First-principles data

r²SCAN + harmonic transition-state theory gives a threefold-coordinated C atom (Si_3≡C•) near the interface of SiO$_{2}$ on polar 4H-SiC faces (0.8 Å into the 4H-SiC from interface 2, the C face, (000-1), of 4H-SiC against SiO2, total charge 0, reaction: C• + H2 → C-H + H) (remark: one path at one site in one model; the products have a lower arrangement; only H's modes are counted; no tunnelling; the same calculation in HSE06 missed its lab check) a kinetic isotope effect on the reverse rate, hydrogen over deuterium (at 125 °C) of 2.4 and a kinetic isotope effect on the reverse rate, hydrogen over deuterium (at 400 °C) of 1.8.